{"formula": "MoTa3W2", "sg": "No. 123", "xc": "PET-OMat-S (machine-learned potential)", "remark": "without LO-TO splitting", "top zone-centre optical mode [1/cm]": 219}
{"formula": "Sr2WCO6", "sg": "P-1", "xc": "DFT (r2SCAN)", "remark": "doubtful", "electron effective mass [m₀]": 0.38}
{"formula": "Cl2I2LiNa3", "sg": "No. 5", "xc": "r2SCAN+D3(BJ)", "remark": "doubtful: it includes the strain energy of another functional's geometry", "formation energy per atom [eV/atom]": -1.80}
{"formula": "AsBi3Se3Te3", "sg": "No. 160", "case": "lattice fixed to that of Bi3SbSe3Te3", "xc": "rVV10", "lowest Γ-point phonon frequency excluding acoustic modes (imaginary reported as negative) [1/cm]": 10.57}